DFT results

r²SCAN gives an I substitutional on S (site 2 of 3) in Cu$_2$ZnSiS$_4$ (space group Pmn2$_1$, orthorhombic) (sublattice concentration 1/16) a ΔE$_{sub}$ of 2.95 eV. MACE-MPA-0 (machine-learned potential) gives Pb substituting for Sc in Sc3GaO6 (space group R-3) (1 in 12) a ΔE$_{sub}$ of 7.33 eV. PBEsol predicts that a P substitutional on Sn (site 2 of 4) in Sn$_2$GeSi$_2$ (space group P1, triclinic) (sublattice concentration 1/12) (remark: doubtful) has a ΔE$_{sub}$ of 0.24 eV. WC predicts that W substituting for Mg (site 1 of 2) in Mg3V2O8 (space group Cmce) (1 in 6) (remark: doubtful: it includes the strain energy of another functional's geometry) has a ΔE$_{sub}$ of 4.54 eV. MACE-MPA-0 (machine-learned potential) gives Ga substituting for In (site 2 of 2) in Mg12RhIn3 (space group P4/mmm) (1 in 6) a ΔE$_{sub}$ of -0.01 eV. r²SCAN predicts that a Se substitutional on N (next to 2 Hf, 2 Nb and 2 Ti) in HfTi$_2$NbN$_4$ (hafnium titanium niobium nitride) (space group Cmmm, orthorhombic) (sublattice concentration 1/16) (remark: doubtful: two programs disagree under PBEsol) has a ΔE$_{sub}$ of 4.64 eV. LDA gives a Cd substitutional on Ga (site 1 of 2) in Cu$_{11}$Ga$_3$ intermetallic (space group Pm, monoclinic) (sublattice concentration 1/6) (remark: doubtful: it includes the strain energy of another functional's geometry) a ΔE$_{sub}$ of 0.83 eV. r²SCAN predicts that a Sb substitutional on Sn in La$_5$AuSn$_2$ intermetallic (space group Pbam, orthorhombic) (sublattice concentration 1/8) has a ΔE$_{sub}$ of -0.88 eV. r2SCAN-L predicts that W substituting for Nb in NiNbP2 (space group P63/mmc) (1 in 8) has a ΔE$_{sub}$ of 1.06 eV. PBEsol gives a Si substitutional on Al (next to 1 As and 3 P) in Al$_3$B$_2$P$_4$As (space group Cm, monoclinic) (sublattice concentration 1/21) (remark: doubtful: it relaxed to a cell whose proportions differ from the given one's by over 8%) a ΔE$_{sub}$ of 1.03 eV. LDA predicts that a Br substitutional on Se in Cd$_2$SSe (space group P$\bar{4}$m2, tetragonal) (sublattice concentration 1/8) (remark: doubtful: it includes the strain energy of another functional's geometry) has a ΔE$_{sub}$ of 0.16 eV. rVV10 predicts that a Cu substitutional on Mn (next to 3 Br and 3 Cl) in Mn$_2$Cl$_2$BrI (space group Cm, monoclinic) (sublattice concentration 1/8) has a ΔE$_{sub}$ of 1.43 eV. PET-OMat-S+D3(BJ) (machine-learned potential) predicts that a P substitutional on S (site 1 of 4) in Ga$_8$TeSe$_3$S$_4$ (space group Pm, monoclinic) (sublattice concentration 1/8) has a ΔE$_{sub}$ of 1.49 eV. rev-vdW-DF2 gives a Pb substitutional on In in InS (indium sulfide) (space group Pnnm, orthorhombic) (sublattice concentration 1/16) (remark: doubtful: it includes the strain energy of another functional's geometry) a ΔE$_{sub}$ of 0.67 eV. PBEsol predicts that a N substitutional on F in Sr$_5$Pb$_3$F (strontium lead fluoride) (space group Fmmm, orthorhombic) (sublattice concentration 1/4) has a ΔE$_{sub}$ of 5.61 eV. r²SCAN predicts that a Cu substitutional on Mg in MgCd$_2$HgTe$_4$ (magnesium cadmium mercury telluride) (space group Pm, monoclinic) (sublattice concentration 1/4) (remark: doubtful) has a ΔE$_{sub}$ of 2.43 eV. AM05 gives a vanadium substitutional on Nb (next to 2 Cu and 12 Nb) in Nb$_3$Cu$_2$ intermetallic (space group I4/mmm, tetragonal) (sublattice concentration 1/15) (remark: doubtful: it includes the strain energy of another functional's geometry) a ΔE$_{sub}$ of 0.00 eV. r²SCAN gives a P substitutional on As in InAsS$_4$ (space group I$\bar{4}$, tetragonal) (sublattice concentration 1/5) a ΔE$_{sub}$ of -1.09 eV. r2SCAN+D3(BJ) predicts that an Al substitutional on Si (site 1 of 2) in orthorhombic SiAs$_2$ (sublattice concentration 1/16) has a ΔE$_{sub}$ of 0.16 eV. PET-MAD-S 1.6 (machine-learned potential) predicts that a Zn substitutional on Au (site 1 of 3) in Y$_4$PtAu$_3$ intermetallic (space group Pmm2, orthorhombic) (sublattice concentration 1/12) has a ΔE$_{sub}$ of 1.02 eV. PBEsol+SOC predicts that an As substitutional on Si (next to 4 C) in Si$_2$C (space group I$\bar{4}$m2, tetragonal) (sublattice concentration 1/20) has a ΔE$_{sub}$ of 2.94 eV. r2SCAN+rVV10 gives Al substituting for Ga in TaPd9Ga2 (space group P4/mmm) (1 in 8) (remark: doubtful: it includes the strain energy of another functional's geometry) a ΔE$_{sub}$ of -0.53 eV. r²SCAN predicts that a Cd substitutional on Ga (next to 4 Sb) in Ga$_7$P$_2$As$_2$Sb$_3$ (space group P1, triclinic) (sublattice concentration 1/14) has a ΔE$_{sub}$ of 0.86 eV. PET-MAD-S 1.6 (machine-learned potential) predicts that a Bi substitutional on Si in SrCu$_2$SiS$_4$ (space group I$\bar{4}$2m, tetragonal) (sublattice concentration 1/4) has a ΔE$_{sub}$ of 3.29 eV. PET-OMat-S (machine-learned potential) predicts that a Sc substitutional on vanadium (site 1 of 3) in V$_5$S$_8$ (vanadium sulfide) (space group C2/m, monoclinic) (sublattice concentration 1/10) has a ΔE$_{sub}$ of -1.96 eV. HSE06 predicts that a Sb substitutional on Cr (site 1 of 2) in Cr$_3$C$_2$ (chromium carbide) (space group Cmcm, orthorhombic) (sublattice concentration 1/18) has a ΔE$_{sub}$ of 5.46 eV. r2SCAN+D3(BJ) predicts that a P substitutional on Te in WSTe (space group P$\bar{6}$m2, hexagonal) (sublattice concentration 1/8) has a ΔE$_{sub}$ of 0.07 eV. vdW-DF3-opt2 predicts that Pd substituting for Au (site 1 of 2) in Sr4Au3Bi (space group I4/mmm) (1 in 15) has a ΔE$_{sub}$ of 0.62 eV. HSE06 gives a N substitutional on B (site 2 of 5) in MgB$_7$ (magnesium boride) (space group C2/m, monoclinic) (sublattice concentration 1/56) a ΔE$_{sub}$ of 0.41 eV. HSE06 predicts that a Ru substitutional on Zn in ilmenite-type ZnSnO$_3$ (space group R$\bar{3}$, rhombohedral) (sublattice concentration 1/8) (remark: doubtful: it includes the strain energy of another functional's geometry) has a ΔE$_{sub}$ of 2.58 eV. LDA predicts that a Ba substitutional on La (site 3 of 4) in LaP$_2$ (lanthanum phosphide) (space group Cc, monoclinic) (sublattice concentration 1/8) (remark: doubtful: it includes the strain energy of another functional's geometry) has a ΔE$_{sub}$ of 1.94 eV. MACE-MPA-0 (machine-learned potential) gives a Ba substitutional on K in K$_2$TcF$_6$ (potassium technetium fluoride) (space group P$\bar{3}$, trigonal) (sublattice concentration 1/6) a ΔE$_{sub}$ of -2.37 eV.